Formula, Case, Theory, Shortest Zn-Ru distance [Å], Bader charge of the Zn solute [e], "Expansion normal to the boundary, relative to the clean one [Å]"
Zn impurity at the hcp Ru (11-22)[1-100] symmetric tilt GB, "replacing Ru, 4.23 solute atoms per nm²", r2SCAN, 2.64, 0.33, -0.01